compound, system, theory, remark, result
"Zn_6 on hydroxylated monoclinic HfO2(-111), terminal OH density 2.3 nm⁻², bridging OH density 2.3 nm⁻²", "lowest-energy structure found, unreacted with the surface", r²SCAN+rVV10, this method missed its lab check, "cluster binding energy per atom vs. separated adatoms on the surface (positive = bound) 0.26 eV; dissociation energy for loss of one atom as an isolated adatom 0.18 eV; E_f/atom, referenced to the bulk metal 0.95 eV; per-atom atomisation energy of the adsorbed cluster into gas-phase atoms, leaving the clean slab 0.74 eV; ΔE of fission into supported clusters of size 4 and 2 0.67 eV; ΔE of fission into supported clusters of size 3 and 3 1.08 eV"
Sn6/4H-SiC(0001):H (one H on each top-layer Si), "lowest-energy structure found, unreacted with the surface", r²SCAN+rVV10, this method missed its lab check, "cluster binding energy per atom vs. separated adatoms on the surface (positive = bound) 2.24 eV; dissociation energy for loss of one atom as an isolated adatom 3.12 eV; per-atom atomisation energy of the adsorbed cluster into gas-phase atoms, leaving the clean slab 2.75 eV; ΔE of fission into supported clusters of size 4 and 2 4.00 eV; ΔE of fission into supported clusters of size 3 and 3 4.58 eV"
Ag(111)-supported In4 cluster, "lowest-energy structure found, unreacted with the surface", r²SCAN+rVV10, "this method missed its lab check; a larger cell may hold a lower, longer shape", "cluster binding energy per atom vs. separated adatoms on the surface (positive = bound) 0.27 eV; dissociation energy for loss of one atom as an isolated adatom 0.46 eV; per-atom atomisation energy of the adsorbed cluster into gas-phase atoms, leaving the clean slab 2.69 eV; ΔE of fission into supported clusters of size 2 and 2 0.63 eV"
clean m-WO3(001) surface with an adsorbed Ir_5 cluster, "lowest-energy structure found, unreacted with the surface", DFT (PBEsol), the same calculation in r2SCAN+rVV10 missed its lab check; an atom lies within the surface, cluster binding energy per atom vs. separated adatoms on the surface (positive = bound) 1.25 eV; dissociation energy for loss of one atom as an isolated adatom 1.98 eV
Mo(110)-supported Re2 cluster, "lowest-energy structure found, unreacted with the surface", r²SCAN+rVV10, this method missed its lab check, "cluster binding energy per atom vs. separated adatoms on the surface (positive = bound) 0.06 eV; dissociation energy for loss of one atom as an isolated adatom 0.12 eV; E_f/atom, referenced to the bulk metal 1.39 eV; per-atom atomisation energy of the adsorbed cluster into gas-phase atoms, leaving the clean slab 6.57 eV"
"a 2-atom Fe cluster on bare NiSi(010), in the setting Pnma, whose b is the shortest axis", "lowest form found, including any reaction with the surface", r²SCAN+rVV10, "this method missed its lab check; may include a change of the surface itself; it reacts with the surface, and a lower structure may well be missing; the thin slab distorts; the surface is metastable, as it has a lower form", "cluster binding energy per atom vs. separated adatoms on the surface (positive = bound) 0.03 eV; E_f/atom, referenced to the bulk metal 0.13 eV; per-atom atomisation energy of the adsorbed cluster into gas-phase atoms, leaving the clean slab 4.76 eV"
a 3-atom Nb cluster on bare TaC(100), "lowest form found, unreacted with the surface", DFT (PBEsol), the same calculation in r2SCAN+rVV10 missed its lab check, "cluster binding energy per atom vs. separated adatoms on the surface (positive = bound) 1.21 eV; dissociation energy for loss of one atom as an isolated adatom 1.37 eV; E_f/atom, referenced to the bulk metal 1.41 eV"
GaAs(110)-supported Mn_6 cluster (bare support), "lowest-energy structure found, unreacted with the surface", rev-vdW-DF2, "the same calculation in r2SCAN+rVV10 missed its lab check; a larger cell may hold a lower, longer shape; rests on an intact structure that is metastable against reacting with the surface; its magnetic state differs between methods; the flat form isn't level", "cluster binding energy per atom vs. separated adatoms on the surface (positive = bound) 0.37 eV; dissociation energy for loss of one atom as an isolated adatom 0.75 eV; per-atom atomisation energy of the adsorbed cluster into gas-phase atoms, leaving the clean slab 2.51 eV; ΔE of fission into supported clusters of size 3 and 3 0.23 eV"
a 2-atom W cluster on bare RuAl(110), "lowest form found, unreacted with the surface", RPBE, the same calculation in r2SCAN+rVV10 missed its lab check, "cluster binding energy per atom vs. separated adatoms on the surface (positive = bound) 0.20 eV; dissociation energy for loss of one atom as an isolated adatom 0.40 eV; E_f/atom, referenced to the bulk metal 1.75 eV; per-atom atomisation energy of the adsorbed cluster into gas-phase atoms, leaving the clean slab 5.90 eV"
Fe_2 cluster adsorbed on bare tetragonal W2N(001) adopting the β-Mo2N structure, "minimum-energy geometry found, adsorbate–surface reaction allowed", RPBE, "the same calculation in r2SCAN+rVV10 missed its lab check; it reacts with the surface, and a lower structure may well be missing; its magnetic state differs between methods; the surface is metastable, as it has a lower form", "cluster binding energy per atom vs. separated adatoms on the surface (positive = bound) -0.11 eV; E_f/atom, referenced to the bulk metal 0.06 eV; per-atom atomisation energy of the adsorbed cluster into gas-phase atoms, leaving the clean slab 4.21 eV"
RuO2(110)-supported Al_4 cluster (bare support), "lowest-energy structure found, unreacted with the surface", DFT (PBEsol), "the same calculation in r2SCAN+rVV10 missed its lab check; a larger cell may hold a lower, longer shape; rests on an intact structure that is metastable against reacting with the surface; the slab's magnetism may be an artefact", "cluster binding energy per atom vs. separated adatoms on the surface (positive = bound) 0.27 eV; dissociation energy for loss of one atom as an isolated adatom 0.38 eV; E_f/atom, referenced to the bulk metal -1.02 eV; per-atom atomisation energy of the adsorbed cluster into gas-phase atoms, leaving the clean slab 4.83 eV; ΔE of fission into supported clusters of size 2 and 2 -1.11 eV"
2-atom nickel cluster supported on β-Si3N4(10-10) bearing 4.5 NH2 and 4.5 NH per square nanometre, "lowest-energy structure found, unreacted with the surface", HSE06+D3(BJ)//r²SCAN+rVV10, the same calculation in r2SCAN+rVV10 missed its lab check; may include a change of the surface itself; an atom lies within the surface; a lower flat form between the capping groups may have been missed; rests on an intact structure that is metastable against reacting with the surface, cluster binding energy per atom vs. separated adatoms on the surface (positive = bound) 0.93 eV; dissociation energy for loss of one atom as an isolated adatom 1.87 eV